First-principles data

We ran DFT-HSE06 on InGa6P2As5 (space group No. 8) and found that its computed widest band gap in the vicinity of the Fermi level is 1.509 eV and its computed energy of the lowest unoccupied state relative to the highest occupied state is 1.509 eV.
We ran DFT-PBEsol on GaB2As3 (space group No. 8) (remark: doubtful: it relaxed to a cell whose proportions differ from the given one's by over 8%) and found that its bulk modulus B is 109 GPa.